Simulation summary

β-SiC, Mo_{Si} center, neutral, 2 unpaired electrons, 1e20 defects/cm³ by PBEsol (partly with r2SCAN force constants) + T-matrix and Boltzmann transport (remark: the same calculation in r2SCAN missed its lab check; leaves out scattering by the defect's spin or reorientation; may not be converged in the phonon mesh; from a small supercell, whose images affect the defect strongly) => κ_lat at 300 K with the defects modeled as pure mass disorder 213 W/(m·K), LTC at 300 K with the defect modelled solely by changes in interatomic force constants 279 W/(m·K)
zinc-blende BP (F-43m), C on P's site, charge -1, no free-carrier scattering, 1e20 defects/cm³ by PBEsol (partly with r2SCAN force constants) + T-matrix and Boltzmann transport (remark: the same calculation in r2SCAN missed its lab check on dopants that give free carriers; from a small supercell, whose images affect the defect strongly) => κ_lat at 300 K with the defects modeled as pure mass disorder 381 W/(m·K), LTC at 300 K with the defect modelled solely by changes in interatomic force constants 439 W/(m·K)
cubic diamond (C), Zn_{C} center, charge +1, 3 unpaired electrons, no free-carrier scattering by HSE06 (partly with r2SCAN force constants) + T-matrix and Boltzmann transport (remark: the same calculation in r2SCAN missed its lab check on dopants that give free carriers; leaves out scattering by the defect's spin or reorientation; from a small supercell, whose images affect the defect strongly) => k_L (300 K, defect conc. 1e17 cm⁻³) 2590 W/(m·K), 300 K lattice thermal conductivity at a defect density of 1E18 cm-3 2430 W/(m·K), phonon contribution to the thermal conductivity at 300 K with 1 × 10¹⁹ defects per cm³ 1740 W/(m·K), phononic thermal conductivity at 300 K with 1 × 10²⁰ defects per cubic centimeter 643 W/(m·K)
zinc-blende InAs, Cl_{As} center, charge +2, no free-carrier scattering, 1e20 defects/cm³ by PBEsol (partly with r2SCAN force constants) + T-matrix and Boltzmann transport (remark: the same calculation in r2SCAN missed its lab check on dopants that give free carriers; the defect's scattering is probably a little low; the host's gap nearly or wholly closes in this functional) => lattice thermal conductivity κ_L at 300 K for a boundary mean free path of 20 nm 2.43 W/(m·K), lattice thermal conductivity κ_L at 300 K for a boundary mean free path of 100 nm 4.23 W/(m·K), lattice thermal conductivity κ_L at 300 K for a boundary mean free path of 1000 nm 6.89 W/(m·K)
cubic InP (F-43m, cubic), C_{In} center, charge +1, no free-carrier scattering, 1e20 defects/cm³ by HSE06 (partly with r2SCAN force constants) + T-matrix and Boltzmann transport (remark: the same calculation in r2SCAN missed its lab check on dopants that give free carriers) => κ_lat at 300 K with the defects modeled as pure mass disorder 36.9 W/(m·K)
wurtzite ZnO (P63mc, hexagonal), Na_{Zn} center, charge -1, no free-carrier scattering, 1e20 defects/cm³ by HSE06 (partly with r2SCAN force constants) + T-matrix and Boltzmann transport (remark: the same calculation in r2SCAN missed its lab check on dopants that give free carriers; the defect's scattering is probably a little low) => in-plane (⊥ c) lattice thermal conductivity at 300 K 44.8 W/(m·K), c-axis lattice thermal conductivity κ_L at 300 K 45.7 W/(m·K)
α-Ga2O3 (R-3c), Y on Ga's site, neutral, averaged over directions by HSE06 (partly with r2SCAN force constants) + T-matrix and Boltzmann transport (remark: the same calculation in r2SCAN missed its lab check) => k_L (300 K, defect conc. 1e17 cm⁻³) 14.7 W/(m·K), 300 K lattice thermal conductivity at a defect density of 1E18 cm-3 14.7 W/(m·K), phonon contribution to the thermal conductivity at 300 K with 1 × 10¹⁹ defects per cm³ 14.5 W/(m·K), phononic thermal conductivity at 300 K with 1 × 10²⁰ defects per cubic centimeter 13.2 W/(m·K), 300 K lattice thermal conductivity at a defect density of 1E21 cm-3 9.02 W/(m·K)
rhombohedral ZnInGaO4 (R3m, rhombohedral), Fe_{Zn} center, ordered model, charge +1, 5 unpaired electrons, no free-carrier scattering, 1e20 defects/cm³, averaged over directions by HSE06 (partly with r2SCAN force constants) + T-matrix and Boltzmann transport (remark: the same calculation in r2SCAN missed its lab check on dopants that give free carriers; the defect's scattering is probably a little low; leaves out scattering by the defect's spin or reorientation; the real, disordered material conducts heat much less well) => LTC at 300 K with the defect modelled solely by changes in interatomic force constants 24.5 W/(m·K)
diamond cubic Si, Cr_{Si} center, neutral, 2 unpaired electrons, 1e20 defects/cm³ by HSE06 (partly with r2SCAN force constants) + T-matrix and Boltzmann transport (remark: the same calculation in r2SCAN missed its lab check; leaves out scattering by the defect's spin or reorientation; from a small supercell, whose images affect the defect strongly) => κ_lat at 300 K with the defects modeled as pure mass disorder 138 W/(m·K), LTC at 300 K with the defect modelled solely by changes in interatomic force constants 90.8 W/(m·K)
bixbyite In2O3 (Ia-3), Mo on In's site, C2-symmetric In site, charge +3, no free-carrier scattering, 1e20 defects/cm³ by HSE06 (partly with r2SCAN force constants) + T-matrix and Boltzmann transport (remark: the same calculation in r2SCAN missed its lab check on dopants that give free carriers) => κ_lat at 300 K with the defects modeled as pure mass disorder 12.7 W/(m·K)
w-AlN, Se_{N} center, charge -1, no free-carrier scattering, 1e20 defects/cm³ by r2SCAN + T-matrix and Boltzmann transport (remark: this method missed its lab check on dopants that give free carriers; the defect's scattering is probably a little low) => in-plane (⊥ c) lattice thermal conductivity at 300 K 116 W/(m·K), c-axis lattice thermal conductivity κ_L at 300 K 114 W/(m·K)
zinc-blende GaAs (F-43m, cubic), O_{As} center, charge -1, O relaxed off the site, no free-carrier scattering, 1e20 defects/cm³ by HSE06 (partly with r2SCAN force constants) + T-matrix and Boltzmann transport (remark: the same calculation in r2SCAN missed its lab check on dopants that give free carriers; from a small supercell, whose images affect the defect strongly) => κ_lat at 300 K with the defects modeled as pure mass disorder 39.5 W/(m·K)